Computed values

(111) Ga2Cu9Pt4Ir surface (space group I4/mmm, No. 139) | RPBE | E_ads(C) from RPBE: 1.93 eV
ThCu4Au (space group F-43m), (110) surface | r2SCAN | vacuum work function: 4.14 eV